DFT results

r2SCAN+rVV10 + harmonic transition-state theory on rescaled r2SCAN geometries and vibrations predicts that interstitial carbon diffusion in RhSi [Pnma, no. 62] (along [100], the fastest diffusion direction) (remark: not checked against measurements) has a log₁₀ D (D in m²/s) at 100 °C of -22.3, a log₁₀ D (D in m²/s) at 400 °C of -15.1, a log₁₀ D (D in m²/s) at 800 °C of -11.9, an effective activation energy of diffusivity, −k_B d(ln D)/d(1/T), at 400 °C of 1.18 eV and a base-10 logarithm of the Arrhenius prefactor for diffusion in m²/s at 400 °C of -6.3. RPBE + harmonic transition-state theory on rescaled r2SCAN geometries and vibrations gives interstitial carbon diffusion in Nb2N [P-31m, no. 162] (in its stable configuration C displaces N and occupies its site, in the direction of fastest diffusion, which lies in the (001) plane) (remark: not checked against measurements; the lowest interstitial has a host atom off its site, which may take a high barrier to reach; in the undisturbed crystal it would dissolve less, bind to vacancies more strongly and perhaps move faster; reaching this path from the most stable site may cost more) a log₁₀ D (D in m²/s) at 100 °C of -46.9, a log₁₀ D (D in m²/s) at 400 °C of -29.1, a log₁₀ D (D in m²/s) at 800 °C of -20.8, an effective activation energy of diffusivity, −k_B d(ln D)/d(1/T), at 400 °C of 2.97 eV and a base-10 logarithm of the Arrhenius prefactor for diffusion in m²/s at 400 °C of -6.8.